compound, symmetry, case, method, remark, result
the gas-phase dissociative electron attachment e⁻ + CrO2(OiPr)2 → CrO2(OiPr)⁻ + OiPr, -, -, r2SCAN-D4//ωB97X-D3(BJ), not checked against measurements; the double hybrid and the other functionals disagree, 0 K thermochemical limit for the reaction 1.29 eV
BCl3 adsorbed on amorphous Si3N4 with 4.3 F and 4.3 NH per nm², -, "coverage 0.86 × 10¹⁴ cm⁻², molecular state", r2SCAN+rVV10, "one small patch, and a learned potential made the glass; the surface is metastable, as it has a lower form", Bader net charge on the adsorbed molecule or its fragments -0.04 e; VL shift upon adsorption 1.39 eV
GaAs, F-43m, "interstitial Zn at the core of the pure-edge Lomer dislocation with As core atoms, Burgers vector 1/2⟨110⟩, line along ⟨110⟩, glide plane (001), core structure: 5/7 ring, one defect per 16.0 Å of line", HSE06 on r2SCAN geometries, not checked against measurements; the crystal between the cell's cores is strongly sheared, "stable q (core site, EF 47% of the way from VBM to CBM) 0.00 e; thermodynamically stable defect charge state in bulk, EF at 47% of the band gap above the VBM 2 e; (+2/0) transition level above the bulk valence band maximum for the defect in bulk material 0.78 eV"
cubic Sc2O3, Ia-3, "N on O's site, net spin 1 μB at charge +4 and 2 μB at charge +3, in a metastable form at charge +3", DFT-r2SCAN, it has rearranged away from the named sites; one charge is never the lowest (negative U); a lower electronic state was found; such values missed their lab check, "FWHM at 0 K of the luminescence from electron capture by a centre of charge +4 0.51 eV; PL FWHM (0 K, hole capture, initial charge +3) 0.55 eV"
Ge(111):H (1 H per top Ge), -, "etch step (*Ge)3Ge(NH2) + H2O(g) → (*Ge)2Ge(NH2)(OH) + *GeH (H2O breaking the Ge-Ge back bond), cell area 1.25 nm²", r2SCAN+rVV10, -, Ge-O distance at the transition state (a bond that the reaction forms) 1.91 Å; Ge-H distance at the transition state (a bond that the reaction forms) 1.72 Å; oxygen–hydrogen separation in the transition state for the bond that breaks 1.25 Å; TS bond distance of the Ge–Ge bond cleaved in the reaction 3.46 Å; lower limit of the transition-state imaginary vibrational frequency 758 cm-1
CdTe, F-43m, (110) equi-biaxial tensile straining with free Poisson relaxation perpendicular to the plane, DFT-r2SCAN, past the first instability in r2SCAN, through-thickness strain at 12% equibiaxial strain -6.7 %; through-thickness strain at 14% equibiaxial strain -7.0 %; through-thickness strain at 16% equibiaxial strain -7.0 %; through-thickness strain at 18% equibiaxial strain -6.8 %
"step SiFN(CH3)2* → N(CH3)2* + SiF* on the tetragonal polymorph of MoSi2, (110) facet, Mo/Si-terminated", -, -, rev-vdW-DF2, this method missed its lab check, reaction barrier measured from the adsorbed reactant 0.86 eV
C, Fd-3m, "Mg on C's site next to Sn on C's site, charge +2, spin 1, about C3v symmetry, nucleus: Sn with 6 C at 2.01 to 2.29 Å and 1 Mg at 2.25 Å, part of the defect, 2.01 Å from the atom with the most spin", PBEsol on HSE06 geometries, probably depends on the cell's size, Voronoi spin population of the atom 0.040 electrons
bixbyite In2O3, -, "Ir replacing In (IrIn), charge +2, spin 1, on the In site with 6 O at a mean 2.18 Å, about Ci symmetry, nucleus: O with 1 Ir at 2.02 Å and 3 In at 2.22 to 2.28 Å, 2.02 Å from the atom with the most spin, mean of 2 alike", DFT-HSE06, -, isotropic hyperfine interaction with the oxygen-17 nucleus -0.25 MHz; A_dip(¹⁷O) (A∥ = A_iso + 2A_dip) -2.28 MHz; ¹⁷O quadrupole coupling constant -5.34 MHz; quadrupolar asymmetry parameter ηQ 0.46; Voronoi spin population of the atom 0.018 electrons; p-orbital spin population in the atom's PAW sphere 0.006 electrons
"(Zn, Zr) co-doped layered hexagonal AlN with 16.7% Zn and 16.7% Zr on the cation sites, layers held flat", -, "Al32Zn8Zr8N48 SQS supercell, one configuration, coherent with wurtzite (0001) at +1% biaxial strain", r2SCAN+rVV10, not checked against measurements, a 3.253 Å; cell length c 4.581 Å
Ca-Ti co-doped wurtzite AlN with 16.7% Ca and 16.7% Ti on the cation sites, -, "(0001) layer under equibiaxial strain of -2%, one Al32Ca8Ti8N48 special quasi-random cell, domain-wall-free polarity inversion through the h-BN-like layered structure", r2SCAN+rVV10, this method missed its lab check; real films switch at far lower fields, "Ec,int from the path's maximum slope, forward direction 40.8 MV/cm; Ec (intrinsic, max. path slope, backward) 40.3 MV/cm"
"hydroxylated anatase TiO2(001), with 4.7 terminal OH per nm²", -, "etch step *Ti + *OH + HCl(g) → *Ti-Cl + H2O(g) (HCl turning OH into H2O), 1.28 nm² cell", rev-vdW-DF2//r2SCAN+rVV10, not checked against measurements; a better way to the gas may need less, desorption energy of the product molecule 1.49 eV
MgO, Fm-3m, "Ga on Mg's site next to interstitial H, charge -1, spin 1/2, about C3v symmetry, nucleus: Mg with 6 O at 2.01 to 2.12 Å, 4.29 Å from the atom with the most spin, mean of 3 alike", DFT-HSE06, this charge is never the stable one; the isotropic part lacks core polarization, isotropic part of the ²⁵Mg hyperfine tensor -7.25 MHz; anisotropic ²⁵Mg hyperfine coupling constant b (A∥ = a + 2b) -0.40 MHz
reaction Ru(Me-amd)(CO)* → Ru(CO)* + Me-amd* on Al/Ru-terminated RuAl(110), -, "Me-amd: N,N'-dimethylacetamidinate", optB88-vdW//rev-vdW-DF2, the same calculation in rev-vdW-DF2 missed its lab check, reaction barrier measured from the adsorbed reactant 0.63 eV
gallium at the Σ5 (001) twist grain boundary in body-centered cubic molybdenum, -, one segregated atom for every 0.99 nm² of boundary, DFT-r2SCAN, not checked against measurements, "solute segregation energy at the as-cleaved fracture surface, no redistribution to more stable sites, relative to a substitutional site in bulk Mo (negative means attraction to the surface) -1.59 eV"
wurtzite ZnO, P63mc, "Ag on Zn's site next to a vacancy of Zn, charge 0, spin 1/2, about Cs symmetry, nucleus: Zn with 4 O at 1.94 to 2.01 Å, 2.01 Å from the atom with the most spin", DFT-HSE06, the isotropic part lacks core polarization, ⁶⁷Zn isotropic hyperfine interaction A_iso -17.4 MHz; Zn-67 anisotropic HFCC A_dip (A∥ = A_iso + 2A_dip) -1.52 MHz
wurtzite GaN, -, "Ta in an interstitial position (Ta_i), spin state with total moment 0 μB for defect charge +5 and 1 μB for defect charge +4", DFT-HSE06, "the same atoms are lower as another defect; an unsure charge correction; from an extrapolated curve; such barriers missed their lab check, and real ones can be far lower", classical electron capture barrier at charge +5 from the configuration coordinate diagram 1.05 eV
gas-phase reaction of Ru(CH2CHCH2)2(COD) and AlCl3 yielding Ru(CH2CHCH2)(COD)Cl and Al(CH2CHCH2)Cl2, -, "cod: 1,5-cyclooctadiene", ωB97M-V//ωB97X-D3(BJ), not checked against measurements, "H(products) − H(reactants) at 298 K 126.9 kJ mol⁻¹; reaction Gibbs free energy (T = 100 °C, p = 1 bar) 104.5 kJ mol⁻¹; reaction Gibbs free energy (T = 200 °C, p = 1 bar) 99.2 kJ mol⁻¹; reaction Gibbs free energy (T = 300 °C, p = 1 bar) 94.0 kJ mol⁻¹; reaction Gibbs free energy (T = 400 °C, p = 1 bar) 88.8 kJ mol⁻¹"
the gas-phase abstraction MoH2(EtCp)2 + CH3 → MoH(EtCp)2 + CH4, -, -, ωB97M-V//ωB97X-D3(BJ), this method missed its lab check on transition metals' reaction enthalpies, "H(products) − H(reactants) at 298 K -163.0 kJ mol⁻¹; reaction Gibbs free energy (T = 100 °C, p = 1 bar) -160.4 kJ mol⁻¹; reaction Gibbs free energy (T = 200 °C, p = 1 bar) -159.2 kJ mol⁻¹; reaction Gibbs free energy (T = 300 °C, p = 1 bar) -157.8 kJ mol⁻¹; reaction Gibbs free energy (T = 400 °C, p = 1 bar) -156.2 kJ mol⁻¹"
product adduct in the gas-phase ligand-exchange reaction of SnCl2 with In(CH3)3 to give Sn(CH3)Cl and In(CH3)2Cl, -, singlet state, r2SCAN-D4//ωB97X-D3(BJ), not checked against measurements, H − H(separated reactants) at 298 K -133.6 kJ mol⁻¹
a Si vacancy with added 2 H near the interface of SiO2 on Si(001) (model 2), -, 2.7 Å into the Si from interface 1, HISS, one site in one model; shallow levels aren't counted, equilibrium charge state for any Fermi level position in the Si gap 0.00 e
MoN, Pnma, "Ar trapped at a vacancy of N, Ar next to 6 Mo and 8 N, including the vacancy's formation, Ar taken from Ar gas, removed N referred to the pure element", RPBE on rescaled r2SCAN geometries, "not checked against measurements; the defect's cell may have distorted, which slightly raises its energy", heat of solution without zero-point correction 10.69 eV; energy of solution corrected for zero-point vibrations using r2SCAN frequencies 10.74 eV
elementary step CH3OH* → CH2OH* + H* on EtCp-covered Ru(10-15) (1.8 EtCp nm⁻²), -, supercell area of 1.69 nm², optB88-vdW//rev-vdW-DF2, the same calculation in rev-vdW-DF2 missed its lab check on clean surfaces' barriers; the clean surface's cell may differ in width, "change in transition-state energy from the clean surface, with both energies relative to the gas 0.36 eV"
amorphous InGaZnO4 with a surface OH density of 6.9 nm⁻², -, "reaction O-H* + Si2H6 → O-SiH3* + SiH4 (first ligand exchange), cell area 1.16 nm²", r2SCAN+rVV10, one patch of a glass that a learned potential made; so low a frequency is only rough, lower limit of the transition-state imaginary vibrational frequency 198 cm-1